DFT results

[PBE+D3(BJ)] K4ZnCd3O6 [P1]: average electron effective mass = 0.21 m₀
[PBE+D3(BJ)] In2Al3P2As3 [R3m], (11-20) surface, 8.2 Å film (remark: doubtful: it includes the strain energy of another functional's geometry): surface energy σ = 0.82 J m-2
[DFT (LDA)] beta-zirconium nitride iodide, neutral N-site vacancy (V_N), 24-atom host supercell, chemical potentials taken from the elemental phases: ΔEf = 3.91 eV
[HSE06@PBE] α-lithium aluminate [R-3m]: calculated smallest valence-to-conduction band gap at the same k-point = 8.043 eV
[PET-MAD-S 1.6+D3(BJ) (machine-learned potential)] Mo3S4Se2 [Cm]: lowest zone-centre optic mode frequency (negative when imaginary) = 110.5 cm-1
[DFT-PBEsol] indium antimonide (InSb), thin film exposing the (10-10) face, around 12 angstroms thick, outermost antimony swapped out for bismuth: calculated band gap = 0.40 eV
[DFT (r2SCAN)] Na2TaNbO6 [P4/mmm]: calculated band gap = 2.45 eV
[DFT-PBE] HfIn [Pnma]: density of states N(E) averaged over approximately EF ± 0.2 eV = 0.599 states/eV per atom
[DFT (LDA)] Ni3Fe [I4/mmm], (100) surface, 7.1 Å film: surface energy σ = 3.32 J m-2
[DFT (LDA)] Ge6Si(100) slab [C2/m], slab thickness 16.3 Å, H-passivated: CBM depth below vacuum = 3.69 eV
[DFT-PBE] CoMnAs2 [Pmn21], (100) surface, 5.2 Å film: avg. NN distance rNN = 2.342 Å, film thickness measured between the outermost atomic centers = 3.737 Å, minimum nearest-neighbour distance = 2.264 Å
[DFT-PBEsol] Ni6AuCu2Sn3 [P-3m1], (10-10) surface, 10.9 Å film: avg. NN distance rNN = 2.488 Å, film thickness measured between the outermost atomic centers = 9.697 Å, minimum nearest-neighbour distance = 2.359 Å
[DFT (LDA)] SnGeSSe [R3m], neutral Se interstitial, 28-atom cell, from the pure elements: ΔEf = 2.10 eV
[vdW-DF-cx] HZO (HfZrO4) [I4_1/a], (110) face, 7.1 Å slab (remark: doubtful: it includes the strain energy of another functional's geometry): surface energy σ = 1.45 J m-2
[TPSS] GeSi3O8 [P-4], B substituting for Si (site 1 of 2), 1 in 6: total magnetization of the cell = 1 Bohr magnetons, maximum local spin moment = 0.379 Bohr magnetons
[GFN1-xTB (tight binding)] Si4GeC2Sn [Cm]: V/N = 17.4 Å³/atom
[DFT-PBEsol] hexagonal titanium diboride(11-20) slab, 6.0 Å slab: density of states N(E) averaged over approximately EF ± 0.2 eV = 0.453 states/eV per atom
[HSE03] In4GaP3As2 [Cm], neutral P-on-In antisite (site 1 of 4), 30-atom cell: calculated energy separation between the highest filled and lowest empty states = 0.052 eV, total magnetization of the cell = 0.039 Bohr magnetons, maximum local spin moment = 0.003 Bohr magnetons
[DFT-PBEsol] GaAlN2 [P3m1], neutral N-site vacancy (V_N) (site 6 of 6), 48-atom host supercell, chemical potentials taken from the elemental phases: ΔEf = 3.89 eV
[HSE06@PBE] K2PtC2(11-20) slab [P-3m1], 5.1 Å slab: calculated smallest valence-to-conduction band gap at the same k-point = 1.801 eV
[optB88-vdW] Ni2Pt2GeSi3 [Pm]: density of states N(E) averaged over approximately EF ± 0.4 eV = 0.316 states/eV per atom
[r2SCAN+SOC] Mg3Sn(0001) slab [P6_3/mmc], 10.3 Å slab: density of states N(E) averaged over approximately EF ± 0.2 eV = 0.366 states/eV per atom
[DFT-PBEsol] Zr2CN [Pm]: density of states N(E) averaged over approximately EF ± 0.4 eV = 0.352 states/eV per atom
[PET-MAD-S 1.6 (machine-learned potential)] ThRhAl [P31m], neutral B interstitial, 27-atom cell, from the pure elements: ΔEf = 1.38 eV
[DFT-PBEsol] Al2AsP [P-4m2], neutral As-site vacancy (V_As), 32-atom host supercell, chemical potentials taken from the elemental phases (remark: doubtful: it includes the strain energy of another functional's geometry): ΔEf = 3.92 eV
[DFT (r2SCAN)] Ta2NbVO10 [Pm]: reciprocal of the direction-averaged inverse hole effective mass = 1.815 m₀
[DFT-PBE] Hf3TiO8 [I-42m], neutral H interstitial, 24-atom cell: calculated maximum bandgap in the neighbourhood of the Fermi energy = 3.360 eV, calculated energy separation between the highest filled and lowest empty states = 0.000 eV
[DFT (LDA)] galena (lead sulfide), neutral S-on-Pb antisite defect (S_Pb), 32-site supercell: total magnetization of the cell = 1.974 Bohr magnetons, maximum local spin moment = 0.741 Bohr magnetons
[DFT (LDA)] cesium dichloroiodide (CsICl2) [R-3m], (11-20) face, 6.0 Å slab: calculated smallest valence-to-conduction band gap at the same k-point = 2.469 eV
[DFT-PBE] PdNiGe [P4/nmm], (100) surface, 5.5 Å film: avg. NN distance rNN = 2.410 Å, film thickness measured between the outermost atomic centers = 3.737 Å, minimum nearest-neighbour distance = 2.353 Å
[DFT (r2SCAN)] LiRuIn2(110) slab [Fm-3m], 4.5 Å slab (remark: doubtful: it includes the strain energy of another functional's geometry): surface energy σ = 0.95 J m-2
[WC] Mg2CdZnO4 [P4/mmm], Cl substituting for O (Cl_O) (next to 2 Cd and 4 Mg), 1 in every 16 substituted: calculated maximum bandgap in the neighbourhood of the Fermi energy = 0.209 eV, calculated energy separation between the highest filled and lowest empty states = 0.000 eV